Simulation summary

r²SCAN on r²SCAN+rVV10 geometries predicts that a surface O atom (bonded to H and Si, and to Zn of the adsorbate; 0.1 Å above the adsorbate-free surface's top heavy atom) beside the adsorbed product of the step O-ZnCl* + H → O-Zn* + HCl (earlier: ZnCl2 binds at O-H and loses Cl as HCl) on α-cristobalite SiO₂(101) surface with 4.9 single silanol groups per nm² (at a coverage of 0.61/nm²) (remark: the product may have lower forms) has a Bader charge on O in the ground state of -1.42 e and a Bader charge of O with the core hole (hole charge included) of -0.95 e. r²SCAN on r²SCAN+rVV10 geometries gives a surface O atom (bonded to H and 2 Hf; 0.4 Å below the adsorbate-free surface's top heavy atom) beside reacted MeOH (split into CH3O (on Hf) and H (on O)) on clean amorphous HfO₂ surface (at a coverage of 0.84/nm²) (remark: one small patch, and a learned potential made the glass; other products may be lower) a Bader charge on O in the ground state of -1.31 e and a Bader charge of O with the core hole (hole charge included) of -0.78 e. r²SCAN on r²SCAN+rVV10 geometries predicts that a surface O atom (bonded to H and La, and to Ta of the adsorbate; donating an H bond to O; 0.3 Å above the adsorbate-free surface's top heavy atom) beside the adsorbed product of the step O-Ta(NMe2)4* + H2O → O-Ta(NMe2)3(OH)* + HNMe2 (earlier: Ta(NMe2)5 binds at O-H and loses NMe2 as HNMe2) on (0001)-oriented hexagonal La₂O₃ with a hydroxylated surface carrying 10.0 OH sites per nm² (at a coverage of 0.83/nm²) (remark: one of several forms of this termination; the surface is metastable, as it has a lower form; the product may have lower forms; a little less sure, as it converged slowly) has a Bader charge of O with the core hole (hole charge included) of -1.04 e. DFT (r2SCAN) gives a complex of a Si-on-Ga substitution and an In-on-Ga substitution (Si_Ga–In_Ga) in beta-Ga₂O₃ (C2/m) (charge state +1, at two Ga sites coordinated by 6 O at 1.94–2.07 Å and 4 O at 1.84–1.87 Å, respectively) a Bader charge on a single O atom at 0.9 Å from the defect centre of -1.48 e, a Bader charge on a single O atom at 2.2 Å from the defect centre of -1.48 e, a Bader charge on a single O atom at 2.3 Å from the defect centre of -1.29 e, a Bader charge on a single O atom at 2.4 Å from the defect centre of -1.30 e, a net Bader charge of one gallium atom located 2.8 Å from the center of the defect, for the lower-valued of 2 kinds of site there of 1.92 e and a net Bader charge of one gallium atom located 2.8 Å from the center of the defect, for the higher-valued of 2 kinds of site there of 2.00 e. DFT (r2SCAN) gives a complex of a La-on-Zr substitution and a Ge-on-Zr substitution (La_Zr–Ge_Zr) in monoclinic ZrO₂ (net charge -1 e) a Bader charge on a single O atom at 0.9 Å from the defect centre of -1.32 e, a Bader charge on a single O atom at 2.0 Å from the defect centre of -1.31 e, a Bader charge on a single O atom at 2.3 Å from the defect centre of -1.31 e, a Bader charge on a single O atom at 2.6 Å from the defect centre of -1.35 e, a Zr Bader charge (mean of 2 atoms, 3.0 Å from defect centre) of 2.66 e and a Bader charge on a single O atom at 3.0 Å from the defect centre of -1.35 e. DFT (r2SCAN) gives a complex of a N-on-O substitution and a Mg-on-Al substitution (N_O–Mg_Al) in α-Al₂O₃ (R3̄c) (net charge +2 e) a Bader charge on a single O atom at 2.7 Å from the defect centre of -1.65 e, a Bader charge on a single O atom at 2.8 Å from the defect centre of -1.68 e, a Bader charge on a single O atom at 2.9 Å from the defect centre of -1.67 e, a Bader charge on a single Al atom at 2.9 Å from the defect centre of 2.49 e, a Bader charge on a single O atom at 3.0 Å from the defect centre of -1.67 e and a Bader charge on a single O atom at 3.1 Å from the defect centre of -1.65 e.